DFT-PBEsol gives Sr2RhNiSi2 (P-4m2) a D(E) averaged from about 0.2 eV below to about 0.2 eV above E_F of 0.621 states/eV per atom.
DFT-r2SCAN gives AgHfSiAs (#129) (at the lattice parameters of HfCuSiAs) a D(E) averaged from about 0.2 eV below to about 0.2 eV above E_F of 0.192 states/eV per atom.
DFT-PBEsol predicts that NbNa2Br4I2 (#139) has a D(E) averaged from about 0.2 eV below to about 0.2 eV above E_F of 0.828 states/eV per atom.
rSCAN predicts that PdPtCo2 (#47) has a D(E) averaged from about 0.2 eV below to about 0.2 eV above E_F of 0.813 states/eV per atom, an average Fermi velocity of 3.776 10⁵ m/s, a spin polarization near the Fermi level of -66.44 % and a largest single-site spin moment (m_max) of 2.193 Bohr magnetons.
DFT (LDA) gives TiRu3Al5 (Imm2) a D(E) averaged from about 0.2 eV below to about 0.2 eV above E_F of 0.444 states/eV per atom.
BEEF-vdW predicts that Co4Ni (Immm) (-1.6% biaxial strain in the (100) plane) has a D(E) averaged from about 0.2 eV below to about 0.2 eV above E_F of 1.132 states/eV per atom, a spin polarization near the Fermi level of -75.44 %, a largest single-site spin moment (m_max) of 1.700 Bohr magnetons, an E_strain of 7.115 meV/atom and a ⟨σ_∥⟩ (tension positive) of -6.568 GPa.
DFT-r2SCAN predicts that Sr2Zn4Ga3Sn (P-4m2) (-1.2% biaxial strain in the (110) plane) has a D(E) averaged from about 0.2 eV below to about 0.2 eV above E_F of 0.343 states/eV per atom, an E_strain of 2.094 meV/atom and a ⟨σ_∥⟩ (tension positive) of -1.323 GPa.
DFT-r2SCAN gives WTa2B6 (#166) a D(E) averaged from about 0.2 eV below to about 0.2 eV above E_F of 0.344 states/eV per atom.
DFT-PBEsol gives Ga3Sc2 (#71) (biaxially strained by +1.5% in the (100) plane) a D(E) averaged from about 0.2 eV below to about 0.2 eV above E_F of 0.727 states/eV per atom.
r²SCAN-L predicts that Zn2Pt3Ti (#123) has a D(E) averaged from about 0.2 eV below to about 0.2 eV above E_F of 0.618 states/eV per atom.
BEEF-vdW predicts that CuYSi (#129) has a D(E) averaged from about 0.2 eV below to about 0.2 eV above E_F of 0.353 states/eV per atom.
DFT-r2SCAN predicts that V6C3B (#146) has a D(E) averaged from about 0.2 eV below to about 0.2 eV above E_F of 0.529 states/eV per atom.
DFT (LDA) gives SnSiP2 (I-42d) a D(E) averaged from about 0.2 eV below to about 0.2 eV above E_F of 0.142 states/eV per atom.
DFT-PBEsol gives Ga4InN4Sb (#8) (remark: doubtful) a D(E) averaged from about 0.2 eV below to about 0.2 eV above E_F of 0.153 states/eV per atom.
DFT-r2SCAN predicts that Zr2TaMn3 (P4/mmm) (+0.8% uniaxial strain along [001]) has a D(E) averaged from about 0.2 eV below to about 0.2 eV above E_F of 1.148 states/eV per atom and a largest single-site spin moment (m_max) of 3.006 Bohr magnetons.
optB86b-vdW predicts that Ti3HfN2 (#99) (uniaxial [001] strain of +2.25%) has a D(E) averaged from about 0.2 eV below to about 0.2 eV above E_F of 0.502 states/eV per atom.
mTASK predicts that Ta2HfVC3 (Cm) has a D(E) averaged from about 0.2 eV below to about 0.2 eV above E_F of 0.384 states/eV per atom.
DFT-r2SCAN predicts that AlInS2 (#166) has a D(E) averaged from about 0.2 eV below to about 0.2 eV above E_F of 0.063 states/eV per atom, a Hill-averaged shear modulus G_H of 24.67 GPa, an E_VRH of 65.42 GPa, a C11 of 119.7 GPa, a C12 of 37.97 GPa and a C13 of 31.60 GPa.
WC predicts that BiIn (#129) (biaxially strained by +0.8% in the (110) plane) (remark: doubtful: the k-mesh, or the interpolation on it, may be too coarse) has a D(E) averaged from about 0.2 eV below to about 0.2 eV above E_F of 0.266 states/eV per atom and an average Fermi velocity of 5.876 10⁵ m/s.
DFT-r2SCAN gives Al2Ru3B2 (#65) a D(E) averaged from about 0.2 eV below to about 0.2 eV above E_F of 0.357 states/eV per atom, a Hill-averaged shear modulus G_H of 116.7 GPa, an E_VRH of 303.2 GPa, a VRH Poisson's ratio of 0.299, a speed of sound (longitudinal, polycrystalline) of 7.100 km s⁻¹ and an isotropic aggregate V_S of 3.800 km s⁻¹.
rVV10 gives Nb5Se2 (#139) a D(E) averaged from about 0.2 eV below to about 0.2 eV above E_F of 0.806 states/eV per atom, a Hill-averaged shear modulus G_H of 26.09 GPa, an E_VRH of 70.66 GPa, a C11 of 219.7 GPa, a C12 of 97.13 GPa and a C13 of 32.96 GPa.
DFT-r2SCAN gives Al5Ni2RhCo2 (#38) a D(E) averaged from about 0.2 eV below to about 0.2 eV above E_F of 0.497 states/eV per atom.
rMS-RPBEl predicts that Au6InSn2 (C2/m) has a D(E) averaged from about 0.2 eV below to about 0.2 eV above E_F of 0.355 states/eV per atom.
HISS+SOC gives Mo3CrC2N2 (#156) a D(E) averaged from about 0.2 eV below to about 0.2 eV above E_F of 0.274 states/eV per atom.
DFT-PBEsol predicts that VAsSiO (#51) has a D(E) averaged from about 0.2 eV below to about 0.2 eV above E_F of 0.501 states/eV per atom, a spin polarization near the Fermi level of 25.11 % and a largest single-site spin moment (m_max) of 1.276 Bohr magnetons.
DFT-PBEsol predicts that Pd4Pt2La2B (#139) (biaxially strained by +1% in the (001) plane) has a D(E) averaged from about 0.2 eV below to about 0.2 eV above E_F of 0.479 states/eV per atom, an E_strain of 2.224 meV/atom and a ⟨σ_∥⟩ (tension positive) of 1.606 GPa.
DFT-PBEsol predicts that FeHf2Si (#119) has a D(E) averaged from about 0.2 eV below to about 0.2 eV above E_F of 0.749 states/eV per atom and a structural energy difference relative to the Cmcm form of 15.19 meV/atom.
DFT-r2SCAN gives Ti2CoSi2 (P4/mbm) a D(E) averaged from about 0.2 eV below to about 0.2 eV above E_F of 0.461 states/eV per atom.
DFT-r2SCAN gives InPt2Lu2 (#127) (remark: doubtful) a D(E) averaged from about 0.2 eV below to about 0.2 eV above E_F of 0.444 states/eV per atom.
MGGAC predicts that PtPd4S (#12) has a D(E) averaged from about 0.2 eV below to about 0.2 eV above E_F of 0.721 states/eV per atom.
vdW-DF-cx gives Zn4PdU (#216) a D(E) averaged from about 0.2 eV below to about 0.2 eV above E_F of 1.489 states/eV per atom, a spin polarization near the Fermi level of 58.47 % and a largest single-site spin moment (m_max) of 2.505 Bohr magnetons.
MS1 gives URhGa5 (P4/mmm) a D(E) averaged from about 0.2 eV below to about 0.2 eV above E_F of 0.584 states/eV per atom.